Computed values

[HSE06 hybrid DFT] lead(II) carbonate (Pmmn) (remark: doubtful): electron band mass = 2.74 mₑ
[MACE-MPA-0 (machine-learned potential)] LuAlSi2 (P-3m1): GH = 37.72 GPa, E_Hill = 99.29 GPa, elastic constant C11 = 125.6 GPa, elastic constant C12 = 66.23 GPa, elastic constant C13 = 71.13 GPa, elastic constant C33 = 144.5 GPa
[MACE-MPA-0+D3(BJ) (machine-learned potential)] lithium hexahydridoplatinate(IV) (Fm-3m), uniaxially strained by -1% along [110]: strain energy Es = 0.165 meV per atom, uniaxial stress (tension positive) = -0.667 GPa
[HSE06 hybrid DFT] K2TeI2Br2 (Pmmn): mean atomic volume = 42 Å3/atom